Computed values

Y₄AlSbS₉ (Aea2, no. 41) was studied in r2SCAN, where its Vzz at the Al nucleus equals -0.72 ×10²¹ V/m², its Al-site field-gradient asymmetry parameter equals 0.67, its magnitude of the Al quadrupole coupling constant equals 2.56 MHz, its highest-frequency Al NQR line equals 0.717 MHz, its Vzz at the Sb nucleus equals -25.8 ×10²¹ V/m² and its Sb-site field-gradient asymmetry parameter equals 0.65.
Sr₂CrSbO₆ (P2₁/c, no. 14) was studied in r2SCAN+U, where its Vzz at the Sr nucleus equals -3.41 ×10²¹ V/m², its Sr-site field-gradient asymmetry parameter equals 0.04, its magnitude of the Sr quadrupole coupling constant equals 25.2 MHz, its highest-frequency Sr NQR line equals 4.20 MHz, its Vzz at the Cr nucleus equals 0.21 ×10²¹ V/m² and its Cr-site field-gradient asymmetry parameter equals 0.17.